DFT results

crystal	symmetry	case	functional	remark	result	lab value
Ti3Nb2Mo	P21/m, no. 11	-	anisotropic Eliashberg theory in r2SCAN	-	superconducting temperature by anisotropic Eliashberg theory in r2SCAN 7.1 K	-
Rb2AgTbCl6	Fm-3m, no. 225	-	HSE06 hybrid DFT	4f levels left out	calculated band gap 5.07 eV	-
SrSi2	P6/mmm, no. 191	-	r2SCAN meta-GGA	-	density 3.50 g/cm³; energy above competing phases 66 meV/atom; cohesive energy 4.07 eV/atom; states at Fermi level 0.57 per eV per atom	SrSi2 (cubic, P4332): density = 3.35 g/cm³
Gd3ScO6	Cmc21, no. 36	-	r2SCAN meta-GGA	without LO-TO splitting	top optical phonon 643 cm⁻¹	-
hexagonal WC	P-6m2, no. 187	-	linear response in r2SCAN	-	electron-phonon coupling λ in r2SCAN 0.16	-
cristobalite-type BPO4	I-4, no. 82	-	GW (G0W0 from r2SCAN)	-	calculated band gap 11.23 eV	-
(110)-oriented In2TeSe4 surface	I4/m, no. 87	-	r2SCAN+rVV10	-	ionization potential 5.59 eV	-
chalcopyrite CuBS2	-	temperature: 300	Boltzmann equation in PET-MAD, on a structure that the potential relaxed and DFT didn't	-	mean lattice thermal conductivity at 300 K by the Boltzmann equation in a learned potential 10.25 W/(m K); lattice thermal conductivity in its best direction at 300 K by the Boltzmann equation in a learned potential 11.38 W/(m K); lattice thermal conductivity in its worst direction at 300 K by the Boltzmann equation in a learned potential 9.68 W/(m K); ratio of the best direction's lattice thermal conductivity to the worst's at 300 K by the Boltzmann equation in a learned potential 1.18; mean lattice thermal conductivity with one isotope of each element at 300 K by the Boltzmann equation in a learned potential 10.40 W/(m K); mean width of the phonons, as a share of their frequency, at 300 K by the Boltzmann equation in a learned potential 1.62 %	-
ErNi6Si4	P-6m2, no. 187	-	anisotropic Eliashberg theory in r2SCAN	-	superconducting temperature by anisotropic Eliashberg theory in r2SCAN, with any correction for spin-orbit coupling 0.0 K	-
Sc3MoN4	I-43m, no. 217	-	HSE06 hybrid DFT	-	calculated band gap 1.58 eV	-
Cu2NiO3	Pmmn, no. 59	temperature: 300, grain: 1	r2SCAN+U	without scattering by spins	lattice thermal conductivity in its best direction at 300 K by the Boltzmann equation in r2SCAN+U 25.52 W/(m K); mean lattice thermal conductivity with one isotope of each element at 300 K by the Boltzmann equation in r2SCAN+U 20.80 W/(m K); lattice thermal conductivity along a at 300 K by the Boltzmann equation in r2SCAN+U 25.52 W/(m K); lattice thermal conductivity along b at 300 K by the Boltzmann equation in r2SCAN+U 20.11 W/(m K); lattice thermal conductivity along c at 300 K by the Boltzmann equation in r2SCAN+U 15.62 W/(m K)	-
Pd2Al13	I4/m	-	r2SCAN meta-GGA	-	energy of formation -0.14 eV per atom	-
CsTe4	P21/c, no. 14	-	Boltzmann equation in r2SCAN	-	share of the lattice thermal conductivity that is tunnelling between modes at 300 K by the Boltzmann equation in r2SCAN 29.29 %; ratio of the best direction's lattice thermal conductivity to the worst's at 300 K by the Boltzmann equation in r2SCAN 1.65; lattice thermal conductivity in its worst direction at 300 K by the Boltzmann equation in r2SCAN 0.23 W/(m K); mean width of the phonons, as a share of their frequency, at 300 K by the Boltzmann equation in r2SCAN 4.79 %; mean lattice thermal conductivity at 300 K by the Boltzmann equation in r2SCAN 0.32 W/(m K); mean lattice thermal conductivity in r2SCAN at 300 K in grains of 20 nm 0.232 W/(m K)	-
(100)-oriented VMo4Si3 surface	I4/mcm, no. 140	-	r2SCAN meta-GGA	-	surface energy 2.49 J/m²	-
(213)-oriented PbZrO4 surface	I41/a, no. 88	-	r2SCAN+rVV10	-	surface energy 1.35 J/m²	-
AgHg2GaS4	I-42m, no. 121	-	HSE06 hybrid DFT	-	calculated least direct gap 1.19 eV; density 6.16 g/cm³; energy above competing phases 2 meV/atom	-
MgFeGaO4	Imma, no. 74	-	r2SCAN meta-GGA	-	volume 10.6 Å³ per atom	-
Sr2VCl6	P21/c, no. 14	-	r2SCAN+U	-	free path beyond which half of the heat is carried at 300 K by the Boltzmann equation in r2SCAN+U 15.6 nm; share of the heat-carrying phonons' scattering that is by four-phonon collisions at 300 K by the Boltzmann equation in r2SCAN+U 9.7 %	-
Ca2Nb2O7	C2/m, no. 12	-	HSE06 hybrid DFT	-	calculated band gap 5.71 eV	Ca2Nb2O7 (phase not stated): band gap = 4.3 eV (powder)
Mg2Ti3O8	P31c, no. 159	-	r2SCAN+rVV10	-	volume 10.8 Å³ per atom	-
PaV3O6	R3, no. 146	-	r2SCAN, with HSE06's ε∞	-	static permittivity 18.5	-
Y2MnFeO6	P21/c, no. 14	start: r²SCAN+U	spin-polarised G0W0 from r2SCAN+U (with r2SCAN+U's spin-orbit coupling added)	-	margin from the conduction edge up to the lowest empty d level by G0W0 from r2SCAN+U with spin-orbit coupling 0.00 eV	-
(130)-oriented YCrGeO5 surface	Pbam, no. 55	-	r2SCAN+U	-	surface energy 1.69 J/m²	-
Fe3Ir5	Cmmm, no. 65	-	r2SCAN meta-GGA	-	shear modulus 140 GPa; Young's modulus 359 GPa	-